{"formula": "In2GaAsP2", "sg": "Cm", "xc": "r2SCAN", "mean distance from the P site to its 6 nearest neighbours [Å]": 2.780}